Calculated properties

We ran HSE06 hybrid DFT on HoGG (Ho$_{3}$Ga$_{5}$O$_{12}$) (Ia$\bar{3}$d) (remark: 4f levels left out) and found that its computed E$_{g}$ (direct) is 5.31 eV. When Cu1 O8 Ta3 (C2/m) is calculated with HSE06 hybrid DFT, the computed E$_{g}$ (direct) is 2.55 eV and the computed E$_{g}$^SOC is 2.49 eV.